PBEsol gives ordered Ta₀.₇₅Nb₀.₂₅NiSi (Pm) a B0 of 234 GPa.
PET-OMat-S (machine-learned potential) gives GaAlB2P4 (Cm) (remark: without LO-TO splitting) a maximum zone-center phonon frequency (no LO-TO splitting) of 698 cm^-1.